DFT results

crystal & symmetry & case & functional & isotropic part of the ¹⁷O hyperfine tensor [MHz] & anisotropic part b of the ¹⁷O hyperfine interaction (A∥ = a_iso + 2b) [MHz] & quadrupolar coupling constant χ of oxygen-17 [MHz] & net spin within the atom's Voronoi cell [electrons] \\
\hline
α-Al2O3 & R-3c & Ca on Al's site next to Si on Al's site, charge +1, spin 1/2, about C1 symmetry, nucleus: O with 4 Al at 1.84 to 1.98 Å, 2.8 Å from the atom with the most spin & DD-PBE0 on HSE06 geometries & -3.69 & -3.80 & 2.27 & 0.020 \\